Within r²SCAN, Fe₆Mn₆Zr [Cm, #8] is found to have a main component V_zz of the EFG tensor at Zr of -5.12 ×10²¹ V/m², a Zr quadrupolar asymmetry parameter η_Q of 0.16, an absolute value of the nuclear quadrupole coupling constant of zirconium of 21.8 MHz and a highest NQR transition frequency for Zr of 6.50 MHz. Within r²SCAN, ZnRhMnCr [F4̄3m, #216] is found to have a Cr 3d partial density of states at the Fermi level per eV per Cr atom of 0.32, a Mn 3d partial density of states at the Fermi level per eV per Mn atom of 0.21, a Rh 4d partial density of states at the Fermi level per eV per Rh atom of 0.34 and a Zn 3d partial density of states at the Fermi level per eV per Zn atom of 0.008. AlPtTa [I4mm, #107] was studied in r²SCAN, where its mean atoms-in-molecules (AIM) charge on Ta equals 0.31 e, its mean atoms-in-molecules (AIM) charge on Pt equals -1.75 e and its mean atoms-in-molecules (AIM) charge on Al equals 1.44 e. Within r²SCAN+rVV10, CaTeO₃·H₂O [P2₁/c, #14] is found to have an average Bader volume of Ca of 11.8 Å3, an average Bader volume of H of 1.5 Å3, an average Bader volume of Te of 19.7 Å3 and an average Bader volume of O of 15.9 Å3.